[Ce(C$_6$H$_5$O$_2$)(H$_2$O)$_7$]2+ in water, capped square antiprismatic, doublet, ligand bound by 1 phenolic O and 1 phenolic OH, protonated at coordinated phenolic O; ligand, in any protonation state: catecholate | ωB97M-V/SMD//B3LYP-D4 with no outer waters | Wiberg bond order from Ce to the ligand's phenolic O 0.62 | Wiberg bond order from Ce to the ligand's phenolic OH 0.23 | lowest Wiberg bond order from Ce to water 0.23 | highest Wiberg bond order from Ce to water 0.29